DFT results

HSE06 predicts that monoclinic PtWSe4 (platinum tungsten selenide) (C2/m, no. 12) has a calculated energy gap of 0.00 eV. HSE06 gives triclinic ZnCuMo2O8 (zinc copper molybdenum oxide) (P-1, no. 2) (pressurized to 4 GPa) a calculated energy gap of 2.77 eV. PBEsol gives tetragonal intermetallic TiMnPd6 (P4/mmm, no. 123) a calculated energy gap of 0.00 eV. HSE06 predicts that sigma-AlTa2 (P42/mnm, no. 136) ((110)-plane biaxial strain: +3.6%) has a calculated energy gap of 0.00 eV. Experiment gives unstrained AlTa2 (P42/mnm) a band gap of 0 eV (metallic, no gap).